Computed values

When the GaIn₂Na(112) surface (space group P4/mmm, #123) is calculated with DFT-PBEsol, the work function is 3.27 eV.
We ran r2SCAN+rVV10 on the (001) surface of Fe5Sn (space group Cmmm) and found that its work function is 4.08 eV.
When the Ba₈La(110) surface (space group I4/mmm, #139) is calculated with DFT (r2SCAN), the work function is 2.28 eV.
When the (101) surface of ScNiSi (space group Pnma) (no spin) is calculated with DFT (r2SCAN), the work function is 3.34 eV.
We ran DFT (r2SCAN) on the Cu₄FeGe₂S₇(101) surface (space group C2, #5) and found that its work function is 5.45 eV.
When the CoFeZr(211) surface (space group Imma, #74) is calculated with DFT (r2SCAN), the work function is 3.97 eV.
When the Hf₂Sb₃Sc₃(112̄2) surface (space group P6₃/mcm, #193) is calculated with DFT (r2SCAN), the work function is 3.57 eV.
We ran DFT (r2SCAN) on the NTi₂Zr(101̄3) surface (space group P6₃/mmc, #194) and found that its work function is 3.94 eV.